{"compound": "thermal ALD of Ir on Ir(211) using Ir(CH₂CHCH₂)(CO)₃ and NH₃", "system": "doses: 10 Pa for 2 s then 100 Pa for 10 s, with 5 s purges", "method": "a mean-field microkinetic model on RPBE//rev-vdW-DF2 (worse than guessing on published processes)", "remark": "this model missed its lab check; every site acts as a step edge in the model; the precursor already loosens a ligand as it lands; the model has no sink for the precursor's carbon, so any that stays limits growth; self-limited growth, with solid C favoured; not yet steady; growth that counts as self-limited may still rise with the dose", "net per-cycle Ir growth at 100 °C [atoms/nm²]": 3.1}